Simulation summary

* Zn0.125Cd0.875Se/Cd0.375Mg0.625Se0.875Te0.125 on Zn0.25Cd0.75Se(001): HSE06 + spin-orbit coupling conduction band offset ΔE_c (positive if lower in Zn0.125Cd0.875Se) 0.696 eV, valence band offset ΔE_v (positive if lower in Cd0.375Mg0.625Se0.875Te0.125) 0.0951 eV, calculated energy gap of Zn0.125Cd0.875Se 1.44 eV, calculated energy gap of Cd0.375Mg0.625Se0.875Te0.125 2.23 eV
* Ga0.125Al0.875P/Ga0.0625Al0.9375As heterojunction, coherently strained to (001)-oriented AlAs0.625P0.375: HSE06 + spin-orbit coupling conduction band offset ΔE_c (positive if lower in Ga0.125Al0.875P) 0.313 eV, valence band offset ΔE_v (positive if lower in Ga0.0625Al0.9375As) -0.425 eV, calculated energy gap of Ga0.125Al0.875P 1.98 eV, calculated energy gap of Ga0.0625Al0.9375As 1.87 eV
* InAs/In0.125Al0.875Sb on InAs(001): HSE06 + spin-orbit coupling conduction band offset ΔE_c (positive if lower in InAs) 1.36 eV, valence band offset ΔE_v (positive if lower in In0.125Al0.875Sb) -0.340 eV, calculated energy gap of InAs 0.300 eV, calculated energy gap of In0.125Al0.875Sb 1.32 eV
* Al0.25Ga0.75As0.75Sb0.25/Al0.6875In0.3125As heterojunction, coherently strained to (001)-oriented InP: HSE06 + spin-orbit coupling conduction band offset ΔE_c (positive if lower in Al0.25Ga0.75As0.75Sb0.25) 0.311 eV, valence band offset ΔE_v (positive if lower in Al0.6875In0.3125As) 0.499 eV, calculated energy gap of Al0.25Ga0.75As0.75Sb0.25 0.899 eV, calculated energy gap of Al0.6875In0.3125As 1.71 eV
* Ge0.8125Si0.1875/Ge0.46875Si0.53125 heterojunction, coherently strained to (001)-oriented Si0.25Ge0.75: HSE06 + spin-orbit coupling conduction band offset ΔE_c (positive if lower in Ge0.8125Si0.1875) -0.362 eV, valence band offset ΔE_v (positive if lower in Ge0.46875Si0.53125) 0.237 eV, calculated energy gap of Ge0.8125Si0.1875 0.932 eV, calculated energy gap of Ge0.46875Si0.53125 0.807 eV
* Ga0.875Al0.125P/In0.375Al0.3125Ga0.3125P heterojunction, coherently strained to (110)-oriented Al0.25Ga0.75P: HSE06 + spin-orbit coupling conduction band offset ΔE_c (positive if lower in Ga0.875Al0.125P) -0.494 eV, valence band offset ΔE_v (positive if lower in In0.375Al0.3125Ga0.3125P) -0.111 eV, calculated energy gap of Ga0.875Al0.125P 2.24 eV, calculated energy gap of In0.375Al0.3125Ga0.3125P 1.63 eV
* Ga0.875Al0.125Sb/AlSb heterojunction, coherently strained to (110)-oriented InAs: HSE06 + spin-orbit coupling conduction band offset ΔE_c (positive if lower in Ga0.875Al0.125Sb) 0.249 eV, valence band offset ΔE_v (positive if lower in AlSb) 0.372 eV, calculated energy gap of Ga0.875Al0.125Sb 0.741 eV, calculated energy gap of AlSb 1.36 eV
* Ga0.75Al0.25Sb/GaSb0.875As0.125 heterojunction, coherently strained to (001)-oriented GaSb: HSE06 + spin-orbit coupling conduction band offset ΔE_c (positive if lower in Ga0.75Al0.25Sb) -0.341 eV, valence band offset ΔE_v (positive if lower in GaSb0.875As0.125) -0.101 eV, calculated energy gap of Ga0.75Al0.25Sb 0.880 eV, calculated energy gap of GaSb0.875As0.125 0.438 eV
* KSb0.25Ta0.75O3/SrSnO3 heterojunction, coherently strained to (001)-oriented PrScO3: a dielectric-dependent hybrid + spin-orbit coupling (remark: this method failed a lab check: barrier for electrons) conduction band offset ΔE_c (positive if lower in KSb0.25Ta0.75O3) 0.0521 eV
* MgSe/Cd0.625Zn0.375Se heterojunction, coherently strained to (001)-oriented MgSe: HSE06 + spin-orbit coupling conduction band offset ΔE_c (positive if lower in MgSe) -1.05 eV, valence band offset ΔE_v (positive if lower in Cd0.625Zn0.375Se) -0.842 eV, calculated energy gap of MgSe 3.52 eV, calculated energy gap of Cd0.625Zn0.375Se 1.63 eV
* Ge0.40625Si0.59375/Ge heterojunction, coherently strained to (001)-oriented Si0.5Ge0.5: HSE06 + spin-orbit coupling conduction band offset ΔE_c (positive if lower in Ge0.40625Si0.59375) 0.338 eV, valence band offset ΔE_v (positive if lower in Ge) -0.581 eV, calculated energy gap of Ge0.40625Si0.59375 0.924 eV, calculated energy gap of Ge 0.681 eV
* GaAs/AlP0.5As0.5 heterojunction, coherently strained to (001)-oriented GaAs: HSE06 + spin-orbit coupling conduction band offset ΔE_c (positive if lower in GaAs) -0.135 eV, valence band offset ΔE_v (positive if lower in AlP0.5As0.5) 0.754 eV, calculated energy gap of GaAs 1.30 eV, calculated energy gap of AlP0.5As0.5 1.92 eV
* Ge/Ge0.6875Si0.3125 heterojunction, coherently strained to (110)-oriented Ge0.6875Si0.3125: HSE06 + spin-orbit coupling conduction band offset ΔE_c (positive if lower in Ge) 7.84e-05 eV, valence band offset ΔE_v (positive if lower in Ge0.6875Si0.3125) 0.328 eV, calculated energy gap of Ge 0.624 eV, calculated energy gap of Ge0.6875Si0.3125 0.952 eV
* GaSb0.6875As0.3125/AlSb0.5625As0.4375 heterojunction, coherently strained to (001)-oriented GaSb: HSE06 + spin-orbit coupling conduction band offset ΔE_c (positive if lower in GaSb0.6875As0.3125) 0.472 eV, valence band offset ΔE_v (positive if lower in AlSb0.5625As0.4375) 0.530 eV, calculated energy gap of GaSb0.6875As0.3125 0.300 eV, calculated energy gap of AlSb0.5625As0.4375 1.30 eV
* Si0.0625Ge0.90625Sn0.03125/Si0.4375Ge0.4375Sn0.125 heterojunction, coherently strained to (110)-oriented Ge: HSE06 + spin-orbit coupling conduction band offset ΔE_c (positive if lower in Si0.0625Ge0.90625Sn0.03125) -0.0742 eV, valence band offset ΔE_v (positive if lower in Si0.4375Ge0.4375Sn0.125) 0.146 eV, calculated energy gap of Si0.0625Ge0.90625Sn0.03125 0.672 eV, calculated energy gap of Si0.4375Ge0.4375Sn0.125 0.744 eV
* Ge0.21875Si0.78125/Ge0.625Si0.375 heterojunction, coherently strained to (001)-oriented Si: HSE06 + spin-orbit coupling conduction band offset ΔE_c (positive if lower in Ge0.21875Si0.78125) 0.164 eV, valence band offset ΔE_v (positive if lower in Ge0.625Si0.375) -0.427 eV, calculated energy gap of Ge0.21875Si0.78125 0.956 eV, calculated energy gap of Ge0.625Si0.375 0.693 eV